formula & space group & functional & remark & result \\
\hline
triclinic Ni2 P2 S3 Se3 & P1 & r2SCAN+rVV10 shifted to the HSE06 gap & - & calculated onset–gap separation (E_onset − E_gap) 0.03 eV; E_onset (direct absorption, α = 10/μm) 2.79 eV; absorption coefficient at 589 nm from direct transitions 0.00 per μm; ideal solar cell efficiency η (thickness L = 0.5 μm, direct absorption) 8.9 % \\
orthorhombic Mn1 S3 Sn2 & Pnma & r2SCAN+rVV10 shifted to the HSE06 gap & - & calculated onset–gap separation (E_onset − E_gap) 0.42 eV; E_onset (direct absorption, α = 10/μm) 2.08 eV; absorption coefficient at 589 nm from direct transitions 11 per μm; ideal solar cell efficiency η (thickness L = 0.5 μm, direct absorption) 23.6 % \\
tetragonal Cr1 Mg30 O32 Sr1 & P4/mmm & r2SCAN+U shifted to the HSE06 gap & - & calculated onset–gap separation (E_onset − E_gap) 3.96 eV; E_onset (direct absorption, α = 10/μm) 6.91 eV; absorption coefficient at 589 nm from direct transitions 0.00 per μm; ideal solar cell efficiency η (thickness L = 0.5 μm, direct absorption) 0.5 % \\
orthorhombic Al1 Bi1 Se5 Sr2 & Cmc2_1 & r2SCAN+rVV10 shifted to the HSE06 gap & - & calculated onset–gap separation (E_onset − E_gap) 0.23 eV; E_onset (direct absorption, α = 10/μm) 3.06 eV; absorption coefficient at 589 nm from direct transitions 0.00 per μm; ideal solar cell efficiency η (thickness L = 0.5 μm, direct absorption) 9.4 % \\
Sr2PtNpO6 & C2/m & r2SCAN shifted to the HSE06 gap & - & calculated onset–gap separation (E_onset − E_gap) 0.44 eV; E_onset (direct absorption, α = 10/μm) 2.95 eV; absorption coefficient at 589 nm from direct transitions 0.00 per μm; ideal solar cell efficiency η (thickness L = 0.5 μm, direct absorption) 8.6 % \\
orthorhombic At2 Bi3 Li1 O4 & Amm2 & r2SCAN shifted to the HSE06 gap & - & calculated onset–gap separation (E_onset − E_gap) 0.62 eV; E_onset (direct absorption, α = 10/μm) 2.79 eV; absorption coefficient at 589 nm from direct transitions 0.00 per μm; ideal solar cell efficiency η (thickness L = 0.5 μm, direct absorption) 10.0 % \\
AgBiOSe & Pca21 & r2SCAN shifted to the HSE06 gap with spin–orbit coupling & - & calculated onset–gap separation (E_onset − E_gap) 0.41 eV; E_onset (direct absorption, α = 10/μm) 1.90 eV; absorption coefficient at 589 nm from direct transitions 14 per μm; ideal solar cell efficiency η (thickness L = 0.5 μm, direct absorption) 21.9 % \\
monoclinic S4 Si1 Sn2 & P2_1/m & r2SCAN+rVV10 shifted to the HSE06 gap & - & calculated onset–gap separation (E_onset − E_gap) 0.53 eV; E_onset (direct absorption, α = 10/μm) 2.86 eV; absorption coefficient at 589 nm from direct transitions 0.00 per μm; ideal solar cell efficiency η (thickness L = 0.5 μm, direct absorption) 9.4 % \\
monoclinic Ac1 P4 Pa1 Sr2 & P2/m & r2SCAN+rVV10 shifted to the HSE06 gap & - & calculated onset–gap separation (E_onset − E_gap) 0.33 eV; E_onset (direct absorption, α = 10/μm) 1.55 eV; absorption coefficient at 589 nm from direct transitions 32 per μm; ideal solar cell efficiency η (thickness L = 0.5 μm, direct absorption) 19.2 % \\
orthorhombic Ge1 H2 I2 S1 & Cmc2_1 & r2SCAN+rVV10 shifted to the HSE06 gap & - & calculated onset–gap separation (E_onset − E_gap) 0.20 eV; E_onset (direct absorption, α = 10/μm) 2.24 eV; absorption coefficient at 589 nm from direct transitions 0.00 per μm; ideal solar cell efficiency η (thickness L = 0.5 μm, direct absorption) 17.1 % \\
monoclinic Bi2 Ce1 Cs3 Se6 & C2/m & r2SCAN+rVV10 shifted to the HSE06 gap & - & calculated onset–gap separation (E_onset − E_gap) 1.62 eV; E_onset (direct absorption, α = 10/μm) 4.37 eV; absorption coefficient at 589 nm from direct transitions 0.00 per μm; ideal solar cell efficiency η (thickness L = 0.5 μm, direct absorption) 1.7 % \\
Cs2Pb2Te2Se & C2/m & r2SCAN+rVV10 shifted to the HSE06 gap & - & calculated onset–gap separation (E_onset − E_gap) 0.51 eV; E_onset (direct absorption, α = 10/μm) 2.04 eV; absorption coefficient at 589 nm from direct transitions 11 per μm; ideal solar cell efficiency η (thickness L = 0.5 μm, direct absorption) 18.1 % \\
orthorhombic Br5 K2 Rh1 & Cmcm & r2SCAN+rVV10 shifted to the HSE06 gap & - & calculated onset–gap separation (E_onset − E_gap) 0.31 eV; E_onset (direct absorption, α = 10/μm) 2.37 eV; absorption coefficient at 589 nm from direct transitions 0.48 per μm; ideal solar cell efficiency η (thickness L = 0.5 μm, direct absorption) 16.7 % \\
monoclinic As1 Te1 & C2 & r2SCAN+rVV10 shifted to the HSE06 gap & - & calculated onset–gap separation (E_onset − E_gap) 0.32 eV; E_onset (direct absorption, α = 10/μm) 1.61 eV; ideal solar cell efficiency η (thickness L = 0.5 μm, direct absorption) 23.6 % \\
monoclinic Au1 F6 Mg1 & C2/c & r2SCAN shifted to the HSE06 gap & - & calculated onset–gap separation (E_onset − E_gap) 0.08 eV; E_onset (direct absorption, α = 10/μm) 2.77 eV; absorption coefficient at 589 nm from direct transitions 0.00 per μm; ideal solar cell efficiency η (thickness L = 0.5 μm, direct absorption) 8.6 % \\
rhombohedral Dy1 Na1 Te2 & R-3m & r2SCAN+rVV10 shifted to the HSE06 gap & 4f levels left out & calculated onset–gap separation (E_onset − E_gap) 1.21 eV; E_onset (direct absorption, α = 10/μm) 3.04 eV; absorption coefficient at 589 nm from direct transitions 0.00 per μm; ideal solar cell efficiency η (thickness L = 0.5 μm, direct absorption) 2.5 % \\